gaseous PFCl2, name: dichlorofluorophosphine / ωB97X-D3(BJ) / P–F interatomic distance 1.583 angstrom / center-to-ligand P-Cl separation 2.038 angstrom / Cl-P-Cl bond angle 100 deg / ∠Cl–P–F 99 deg